Simulation summary

Within BEEF-vdW, MoPt4 [I4/m] is found to have an electronic DOS in a window of about ±0.4 eV centered on the Fermi energy of 0.906 states/eV per atom. Within HSEsol, the (001) face of intermetallic CaAuAl₂ [Cmcm] (3.5 Å thin film) is found to have an electronic DOS in a window of about ±0.2 eV centered on the Fermi energy of 0.626 states/eV per atom. The (110) face of intermetallic Hf₄RuZn₃ [P4/mmm] (11.5 Å thin film) was studied in HSEsol, where its computed VBM–CBM gap equals 0.0 eV. Within HISS, the (010) face of K₂HOBr [P2₁/m] (8.4 Å thin film) is found to have a computed direct band gap of 5.575 eV. The (001) face of zirconium nickel silicide (ZrNiSi) [I4/mmm] (19.4 Å thin film) was studied in r2SCAN, where its E_vac − EF equals 3.0 eV. The (110) surface of TiTaFeCo [F-43m] (4.2 Å film) was studied in vdW-DF2, where its total magnetic moment per atom equals 0.1 μ_B/atom. B at the C position in alpha-Ti₃AlC₂ (1 in every 16 substituted) was studied in optB88-vdW, where its electronic DOS in a window of about ±0.4 eV centered on the Fermi energy equals 0.347 states/eV per atom. Within r2SCAN, S at the O position (site 3 of 9) in potassium tantalum niobium oxide (K₃TaNb₂O₉) [Pm] (1 in every 18 substituted) (remark: doubtful: it relaxed to a cell whose proportions differ from the given one's by over 8%) is found to have a computed largest spacing between adjacent energy levels near the Fermi level of 1.538 eV and a computed gap between the highest occupied and lowest unoccupied levels of 1.538 eV. Within OFR2, Ba₂SrTiAl₂O₉ [P3̄m1] (remark: doubtful: it includes the strain energy of another functional's geometry) is found to have an enthalpy of mixing ΔH_mix from the P3̄m1 end members Sr₃TiAl₂O₉ and Ba₃TiAl₂O₉ of 5.377 meV atom⁻¹. A neutral C interstitial defect in intermetallic MoCr₂ [P6₃/mmc] (36-atom host supercell) was studied in HISS, where its electronic DOS in a window of about ±0.4 eV centered on the Fermi energy equals 0.618 states/eV per atom. zirconium ruthenium sulfide (Zr₆RuS) [P1̄] was studied in r2SCAN+SOC, where its electronic DOS in a window of about ±0.4 eV centered on the Fermi energy equals 0.677 states/eV per atom. Within TM, the (010) face of ordered AlP₀.₈As₀.₂ [Cm] (5.8 Å thin film) (remark: doubtful: it includes the strain energy of another functional's geometry) is found to have a surface energy per unit area of 1.1 J/m2.